scheelite-type VScO$_{4}$ by DFT-HSE06 => formation energy per atom -3.01 eV per atom
Zn$_{3}$Ti$_{2}$Hf (space group #123) by SOGGA11 => G$_{VRH}$ 42.13 GPa, isotropic Young's modulus in the Voigt–Reuss–Hill (VRH) scheme 111.6 GPa, elastic stiffness constant C$_{11}$ 125.3 GPa, elastic stiffness constant C$_{12}$ 95.25 GPa, elastic stiffness constant C$_{13}$ 97.36 GPa, elastic stiffness constant C$_{33}$ 126.4 GPa
Ge3Cl4Br2 (space group P-3m1) by LDA (VWN) => average electron effective mass 0.50 m_0
Ga$_{2}$ZnTa (space group #123) by DFT-r2SCAN => mass per unit volume 10.49 g/cm³, avg. NN distance r$_{NN}$ 2.771 angstrom, cell parameter a 3.981 angstrom, c-axis lattice parameter 3.855 angstrom, avg. NN distance at the Ga site (12 neighbors) 2.785 angstrom
PtPd$_{3}$Y$_{4}$ (space group #123) by DFT (LDA) (remark: doubtful: it includes the strain energy of another functional's geometry) => formation energy per atom -0.96 eV per atom
Nb$_{2}$CrHfC$_{4}$ (space group #12) by MACE-MPA-0 (machine-learned potential) => G$_{VRH}$ 159.9 GPa, isotropic Young's modulus in the Voigt–Reuss–Hill (VRH) scheme 400.1 GPa, Hill-averaged Poisson ratio 0.251, longitudinal wave velocity of the polycrystalline aggregate 7.420 km s⁻¹, polycrystalline transverse sound velocity 4.277 km s⁻¹, Debye temperature (elastic) 635.2 K
CuCaAsF (space group #129) by TM (remark: doubtful) => DOS within ~0.2 eV of E$_{F}$ 0.360 states/eV per atom
Ag$_{2}$Cr (space group #139) by DFT-r2SCAN => magnetic moment 0.00 Bohr magnetons per atom
cubic perovskite BiBaO$_{3}$ by DFT-PBEsol (remark: doubtful: the cells may differ in a second way, such as a distortion that only some of them made, so their differences needn't come from the stated change) => avg. NN distance r$_{NN}$ 2.363 angstrom, minimum distance from Bi to its nearest neighbors 2.182 angstrom, largest Bi–ligand distance in the first coordination shell 2.182 angstrom
Ga$_{3}$CuNiPdY$_{3}$ (space group #174) by DFT-PBEsol (remark: without LO-TO splitting) => ω$_{max}$(Γ) 208 cm^-1
K2TiBr4I2 (space group No. 12) by MVS => strong-absorption onset (α = 10 μm⁻¹) 1.814 eV, reflectance at 589 nm 17.89 %, refractive index at 589 nm 1.950, imaginary refractive index (589 nm) 0.892, refractive index at 193 nm 1.409, imaginary refractive index (193 nm) 0.373
GaAgLa$_{2}$ (space group #225), lattice parameters set to La$_{2}$AgSi values by DFT-r2SCAN => bulk modulus B$_{0}$ 62 GPa
TiAg$_{2}$BaTeS$_{2}$Se (space group #1) by DFT-PBEsol => theoretical smallest direct gap 1.053 eV
ordered Mg$_{0.5}$Cd$_{0.25}$Hg$_{0.25}$Te (space group #82), +3% biaxial strain in (001), no Poisson relaxation by DFT-r2SCAN => hole conductivity effective mass (directional harmonic mean) 0.320 m_0, E$_{strain}$ 14.70 meV per atom, average in-plane stress (σ$_{xx}$ + σ$_{yy}$)/2 (tensile > 0) 2.186 GPa
Fe$_{2}$CoMn (space group #123), uniaxial strain ∥ [001]: +1.5%, transverse dimensions constant by DFT-PBEsol => μ$_{orb}$ of the most magnetic element 0.050 μ_B, uniaxial stress (+ tensile, − compressive) 4.544 GPa
Zr3As (space group I-4) by BEEF-vdW => volume per atom 21.0 Å3/atom
Sc$_{3}$AsSeS (space group #44), -1.5% biaxial strain in (001), no Poisson relaxation by DFT-HSE06 => theoretical bandgap energy 0.00 eV
Rh$_{4}$TiMg$_{3}$ (space group #123), +3.6% axial strain in the [001] direction by DFT-HSE06 => theoretical bandgap energy 0.00 eV
PbSnMo$_{6}$ (space group #200) by DFT-HSE06 (remark: doubtful: it includes the strain energy of another functional's geometry) => formation energy per atom 0.24 eV per atom
Au$_{2}$BaSiS$_{3}$Se (space group #1), ordering with P1 symmetry, 40% of pairs unlike by PBE0 => theoretical bandgap energy 2.42 eV
CH$_{7}$N$_{7}$O$_{4}$ (space group #7), -3% biaxial strain in (001), no Poisson relaxation by r2SCAN+D4 => theoretical smallest direct gap 2.391 eV
TaNiGe (space group Pnma) by DFT (LDA) => volume per atom 13.5 Å3/atom
C7H8P4Te (space group P21) by r2SCAN+D4 (remark: doubtful: it includes the strain energy of another functional's geometry) => formation energy per atom 0.13 eV per atom
SnAlPd (space group #160) by PET-OMat-S (machine-learned potential) (remark: without LO-TO splitting) => ω$_{max}$(Γ) 277 cm^-1